First-principles data

According to MACE-MPA-0 (machine-learned potential), In₂O₆SnZr [R32, no. 155] has a ΔEf of -1.9 eV atom⁻¹.
According to PBEsol, BO₄V [I4̄, no. 82] (uniaxial [110] strain of +1.6%, laterally clamped) has a lowest zone-centre optic mode frequency (negative when imaginary) of 61.61 cm⁻¹, an average high-frequency dielectric constant of 3.535 and a n∞ (orientational average) of 1.880.
At the PBE level, BaFe₃Ni₆P₅ [P6₃/mmc, no. 194] shows an average volume per atom of 13 Å^3/atom.
At the PBE+U level, FeNaO₄Ti [Pnma, no. 62] shows a magnetic moment per atom of 0.0 μB per atom.
According to HSE06@PBE, a two-dimensional crystal of AsSeSn (same cell size and shape as GeAsSe) has a calculated bandgap of 2.2 eV.
At the PET-OMat-S (machine-learned potential) level, As₂MgMn [R3m, no. 160] shows a C11 of 66.48 GPa, a C12 of 65.57 GPa, a C13 of 28.71 GPa, a C33 of 44.31 GPa and a C44 of -0.38 GPa.
At the LDA level, O₄SiTi [Cmmm, no. 65] (biaxial ε∥ = +0.75%, (001) plane) shows a calculated direct band gap of 1.040 eV.
At the PBE level, β-AlCo (biaxially strained by +1% in the (001) plane, cell otherwise fixed) (remark: without LO-TO splitting) shows a top zone-centre optical mode of 316 cm⁻¹.